Simulation summary

We ran r2SCAN+SOC on an O-for-N substitution (site 1 of 4) in HfZr7N8 in P-6m2 (with 12.5% oxygen) and found that its density of states within about 0.4 eV of the Fermi energy is 0.284 states/eV per atom.